Calculated properties

Compound; Space group; Case; Functional; Remark; Defect formation energy [eV]
CuPt; P4/mmm; neutral interstitial H atom (H_{i}), 24-atom cell, Pt-rich; GGA-PBE; -; 0.43
HfZrTi2N4; I-4m2; neutral N vacancy (next to 2 Hf, 3 Ti and 1 Zr), 32-atom cell, from the pure elements; r²SCAN; doubtful: it includes the strain energy of another functional's geometry; 3.53